First-principles data

[r2SCAN] B1 Ni3 Y1 (Imma): ρ = 6.79 g/cm3, energy above the convex hull of competing phases = 30 meV atom⁻¹, atomization energy per atom = 5.31 eV/atom, density of states at the Fermi energy = 0.51 per eV per atom
[r2SCAN] Ag1 I2 Na1 (P4/nmm): ρ = 5.16 g/cm3, atomization energy per atom = 2.48 eV/atom
[r2SCAN] Cu1 Mn1 O6 Y2 (P21/c): ρ = 5.99 g/cm3, energy above the convex hull of competing phases = 6 meV atom⁻¹, atomization energy per atom = 5.98 eV/atom
[r2SCAN] RbFeF3 (P4/mmm): ρ = 4.55 g/cm3, energy above the convex hull of competing phases = 10 meV atom⁻¹, atomization energy per atom = 4.28 eV/atom
[r2SCAN] Co1 Sc2 Sn6 (Cmmm): ρ = 7.13 g/cm3, energy above the convex hull of competing phases = 28 meV atom⁻¹, atomization energy per atom = 3.88 eV/atom, density of states at the Fermi energy = 0.43 per eV per atom
[r²SCAN+rVV10] BaMgGe (P4/nmm): ρ = 4.58 g/cm3, atomization energy per atom = 3.36 eV/atom, density of states at the Fermi energy = 0.079 per eV per atom; vs lab value: density = 4.56 g/cm³ (anti-PbFCl type, from cell volume, X-ray)
[r²SCAN+rVV10] delta-AlO(OH) (Pmn21): ρ = 3.56 g/cm3, energy above the convex hull of competing phases = 22 meV atom⁻¹, atomization energy per atom = 5.47 eV/atom; vs lab value: density = 3.533 g/cm³ (δ)
[PBE] La1 Ni1 Zn1 (Pnma): ρ = 7.29 g/cm3, energy above the convex hull of competing phases = 4 meV atom⁻¹, atomization energy per atom = 3.75 eV/atom, density of states at the Fermi energy = 0.75 per eV per atom
[r²SCAN+rVV10] Br2 P1 Y2 (P-3m1): ρ = 4.54 g/cm3, energy above the convex hull of competing phases = -86 meV atom⁻¹, atomization energy per atom = 5.07 eV/atom, density of states at the Fermi energy = 0.25 per eV per atom
[PBEsol] Fe1 Hg2 Sc6 (P-62m): ρ = 6.49 g/cm3, density of states at the Fermi energy = 1.80 per eV per atom
[r²SCAN+U] Cr1 O6 Te1 Yb1 (P21212): ρ = 7.04 g/cm3
[r2SCAN] Fe1 Na1 O3 (R-3): ρ = 3.87 g/cm3, atomization energy per atom = 4.35 eV/atom